Simulation summary

| compound | symmetry | case | functional | remark | result |
|---|---|---|---|---|---|
| diamond cubic Si | Fd-3m | Sn on Si's site next to interstitial C, charge +1, Cs symmetry | r²SCAN | - | mean C–Si distance over 3 neighbors of the defect C atom in a 64-site cell with one k-point 1.805 Å; net integrated spin magnetization 1 μ_B |
| amorphous InGaZnO4 (cooled at 270 K/ps) | - | In atom (bonded to 6 O; 3.65 Å from the defect) at an O vacancy (charge 0; the missing O was bonded to 2 In and 1 Ga; nearest metals In at 1.7 Å, In at 2.1 Å, Ga at 2.4 Å, Ga at 3.1 Å and Ga at 3.4 Å) | r²SCAN | such values missed their lab check, which had only other elements; a learned potential made the glass; the structure isn't a minimum in HSE06 | ¹¹⁵In NQCC (C_Q) -179 MHz; η (EFG) 0.22 |
| NH-terminated TiN(111) (1 ML of NH on the sites of the next N layer) | - | Cl atom (in Cl3Ti; bonded to Ti; accepting an H bond from N; Cl-Ti 2.31 Å; one of 2 alike) of the adsorbed product of the step N-H* + TiCl4 → N-TiCl3* + HCl, coverage 1.08 × 10¹⁴ cm⁻² | RPBE ΔSCF on r2SCAN+rVV10 geometries | its lab check passed, but had no case like this; an idealized termination; the product may have lower forms | EB(Cl 2p3/2) (EF = 0, calibrated to one experimental line) 197.89 eV |
| bare MgO(100) | - | Cl atom (bonded to Si; one of 3 alike) of intact adsorbed Si2Cl6, coverage 0.71 per nm² | r2SCAN ΔSCF on r2SCAN+rVV10 geometries | its lab check passed, but had no case like this; a bond of the surface opens | chlorine 2p3/2 ionisation energy referred to the adsorbate-free surface's vacuum level after calibration against a single measured line 204.36 eV |
| formation of atomic silicon and hexafluoroacetylacetonate from SiOC(CF3)(CHC(CF3)(O)) on Ru(0001) (all species adsorbed) | - | hfac: hexafluoroacetylacetonate | harmonic transition-state theory on optB88-vdW//rev-vdW-DF2 | the same calculation in rev-vdW-DF2 missed its lab check on barriers | lg(k_fwd/s⁻¹) at 200 °C 8.2; lg(k_fwd/s⁻¹) at 300 °C 9.0; lg(k_fwd/s⁻¹) at 400 °C 9.6; log10 of the reverse rate constant in s⁻¹ at 300 °C, per site at unit coverages 8.9 |
| free-standing (111) slab of cubic (Fm-3m) ZrO2 with 5 cation layers | - | both faces clean, not allowed to lower its symmetry | one-shot HSE06 on r2SCAN+rVV10 orbitals and geometries | not checked against measurements; keeps its phase only while its symmetry is held; the k-mesh can miss a band edge | EA (bulk band edge, mean of both faces) 2.81 eV |
| cleavage of adsorbed TiF2 into adsorbed TiF and one F adatom on the Si-terminated (021) face of TiSi2 in the C49 structure (lattice constants ordered a < c < b) | - | - | harmonic transition-state theory on rev-vdW-DF2 | this method missed its lab check on barriers; the surface itself rearranges | lg(k_fwd/s⁻¹) at 200 °C 7.2; lg(k_fwd/s⁻¹) at 300 °C 8.3; lg(k_fwd/s⁻¹) at 400 °C 9.1 |
| gas-phase dissociation SiH(NMe2)2 → Si(NMe2)2 + H | - | - | CCSD(T)//ωB97X-D3(BJ) | not checked against measurements | bond dissociation energy (BDE) at 0 K 1.82 eV |
| a-In–Ga–Zn–O with cation ratio In:Ga:Zn = 2:1:1 | - | O atom (bonded to 1 In and 2 Ga; 1.80 Å from the defect) at interstitial H (charge +1; as a hydroxyl; nearest metals In at 2.6 Å, Ga at 2.6 Å, In at 2.6 Å, Ga at 2.6 Å and In at 2.9 Å) | r²SCAN | such values missed their lab check; a learned potential made the glass; includes a lasting rearrangement of the glass | ¹⁷O C_Q 4.42 MHz; η (EFG) 0.49 |
| a-In–Ga–Zn–O with cation ratio In:Ga:Zn = 5:1:6 | - | 11 non-hydroxyl O atoms (those within 4 Å of the defect) at interstitial H (charge +1; as a hydroxyl; nearest metals Zn at 2.6 Å, Zn at 2.6 Å, In at 2.6 Å, Zn at 2.8 Å and Zn at 2.8 Å) | r²SCAN | not checked against measurements; a learned potential made the glass; includes a lasting rearrangement of the glass; without the cell's charged background, about 0.2 eV higher per unit of positive charge | initial-state contribution to the mean oxygen 1s binding-energy shift from the same atoms in the absence of the defect 0.04 eV |
| Si2H6 adsorbed on the α-quartz SiO2 (0001) surface (9.7 geminal silanols nm⁻²) | - | molecularly adsorbed at 0.70 per nm² | r2SCAN+rVV10 | this method missed its lab check | adsorbate binding energy Eb (more negative = stronger binding) -0.32 eV |
| free-standing HfO2 slab (parent phase: monoclinic P21/c, orientation: (110), cation layers: 8) | - | adsorbate density 3 HF/38 Å² on each face | r2SCAN+rVV10 | not checked against measurements; sensitive to the arrangement of H; the k-mesh can miss a band edge | EA (bulk band edge, mean of both faces) 3.46 eV |